{"compound": "gas-phase reaction Ir(MeCp)(chd) + H2 → IrH(chd) + MeCpH", "system": "chd: 1,3-cyclohexadiene", "method": "ωB97M-V//PBE0-D3(BJ)", "remark": "not checked against measurements; the saddle lies below the separated products; oxidative addition wasn't searched", "one-step enthalpic barrier at 298 K, measured from the isolated reactants [kJ/mol]": 158.0, "one-step free-energy barrier at T = 298 K and p = 1 bar, measured from the isolated reactants [kJ/mol]": 194, "one-step free-energy barrier at T = 500 K and p = 1 bar, measured from the isolated reactants [kJ/mol]": 219, "one-step free-energy barrier at T = 700 K and p = 1 bar, measured from the isolated reactants [kJ/mol]": 245}
{"compound": "gas-phase reaction Ru(EtCp)2 + H2O → Ru(EtCp)(OH) + EtCpH", "method": "r²SCAN-D4//PBE0-D3(BJ)", "remark": "not checked against measurements; the saddle lies below the separated products; the barrier from the reactants' complex may be much higher", "one-step enthalpic barrier at 298 K, measured from the isolated reactants [kJ/mol]": 167.2}
{"compound": "the gas-phase reaction BiH2(NiPr2) → BiH + HNiPr2", "method": "PBE0-D3(BJ)", "remark": "not checked against measurements; the products need a change of spin", "enthalpy of activation, ΔH‡, at T = 298 K for one step [kJ/mol]": 121.9, "ΔS‡ (298 K, 1 bar), one step [J/(mol K)]": -4}
{"compound": "gas-phase reaction SiH3OH → SiH2O + H2", "method": "RPBE//PBE0-D3(BJ)", "remark": "the same calculation in ωB97M-V missed its lab check on main-group barriers", "ΔH‡ at 298 K for one step [kJ/mol]": 240.0}